crystal	space group	case	method	result
SnPtO₄	I4₁md	(110) slab, film 4.6 angstroms in thickness	r2SCAN+rVV10	γ_surf 1.9 J/m²
Ga₄Al₂PAs₅	Pm	neutral arsenic vacancy defect (Vac_As) (site 5 of 5), simulation box of 24 atoms	mBEEF	total spin magnetic moment of the cell 0.924 μ_B; highest spin moment of any atom 0.104 μ_B
V5Mo	P-3m1	neutral Mo vacancy, 36-atom cell	DFT (r2SCAN)	average outward displacement of the defect's nearest neighbors -0.138 Å; largest host-atom relaxation distance 0.167 Å
W₂RuIr	C2/m	-	DFT (r2SCAN)	electronic DOS in a window of about ±0.4 eV centered on the Fermi energy 0.825 states/eV per atom; E_mix (ref. WIr and WRu, both Pmma) -9.596 meV atom⁻¹